Pt3Ga7 (space group #229) / r2SCAN (remark: doubtful) / mean density of states in a window of roughly ±0.4 eV centred on E_F: 0.253 states/eV per atom
TiZr2TaSe8 (space group C2/m), +1.5% biaxial strain in the (100) plane / RPBE (remark: doubtful: the average over energy may be far from the value at the Fermi level itself, and can even change the other way) / mean density of states in a window of roughly ±0.4 eV centred on E_F: 0.349 states/eV per atom
BaSr2Nb3O9 (space group #123) / PBE (remark: doubtful) / mean density of states in a window of roughly ±0.4 eV centred on E_F: 0.250 states/eV per atom
Th2ZnN3 (space group #71) / LDA / mean density of states in a window of roughly ±0.4 eV centred on E_F: 0.222 states/eV per atom
ordered Hf0.5Zr0.5N (space group #129) / PW91 / mean density of states in a window of roughly ±0.4 eV centred on E_F: 0.306 states/eV per atom
Ta5N6 (space group #193), +1.6% uniaxial strain parallel to [11-20] / RPBE (remark: doubtful) / mean density of states in a window of roughly ±0.4 eV centred on E_F: 0.278 states/eV per atom
NbCr2 (space group #194) / PW91 / mean density of states in a window of roughly ±0.4 eV centred on E_F: 1.099 states/eV per atom
ordered Ta0.25Nb0.75Se2 (space group #10), -0.75% uniaxial strain parallel to [100] / GFN1-xTB (tight binding) / mean density of states in a window of roughly ±0.4 eV centred on E_F: 1.242 states/eV per atom / energy relative to the unstrained structure: 0.394 meV atom⁻¹ / uniaxial stress (+ tensile, − compressive): -0.774 GPa
ordered W0.25Mo0.75N (space group #10) / PBE / mean density of states in a window of roughly ±0.4 eV centred on E_F: 0.459 states/eV per atom / ΔE vs. C2/m order: 0.087 meV atom⁻¹
WMo2N3 (space group P63/mmc), -1.6% biaxial strain in the (0001) plane / PBEsol / mean density of states in a window of roughly ±0.4 eV centred on E_F: 0.457 states/eV per atom / energy relative to the unstrained structure: 12.38 meV atom⁻¹ / mean biaxial stress (tension positive): -12.45 GPa
AlZrTaC3 (space group #15) / PW91 / mean density of states in a window of roughly ±0.4 eV centred on E_F: 0.201 states/eV per atom / ΔE vs. Imm2 order: 6.929 meV atom⁻¹
K2TlInO2Se2 (space group #25) / rev-vdW-DF2 / mean density of states in a window of roughly ±0.4 eV centred on E_F: 0.216 states/eV per atom
diniobium carbide (Nb2C) (space group #227) / WC / mean density of states in a window of roughly ±0.4 eV centred on E_F: 0.721 states/eV per atom
Ti3NbSe8 (space group #221), pressurized to 4.5 GPa / RPBE (remark: doubtful) / mean density of states in a window of roughly ±0.4 eV centred on E_F: 0.990 states/eV per atom / spin polarisation of the electronic states near the Fermi level: 36.60 %
NbMoS3Se (space group #156), pressurized to 6 GPa / PBE+D3(BJ) (remark: doubtful) / mean density of states in a window of roughly ±0.4 eV centred on E_F: 0.358 states/eV per atom
Si8CGe7 (space group #38), +1% uniaxial strain parallel to [100] / r2SCAN / mean density of states in a window of roughly ±0.4 eV centred on E_F: 0.051 states/eV per atom / energy relative to the unstrained structure: 0.946 meV atom⁻¹ / uniaxial stress (+ tensile, − compressive): 1.571 GPa